First-principles data

formula  symmetry  case  functional  remark  theoretical direct band gap [eV]
CsYCl2Br2  R3m  -  r2SCAN  -  4.578
Sn$_{2}$Ge$_{3}$Se$_{3}$Te$_{2}$  R$\bar{3}$m  -  r2SCAN  doubtful: the gap is so narrow that the bands may be crossed or inverted  0.054
La2AgN2O  C2/m  -  HSE06  -  0.946
Ga5AlP2Sb4  C2  -2.4% biaxial strain in the (001) plane  B1WC  -  1.225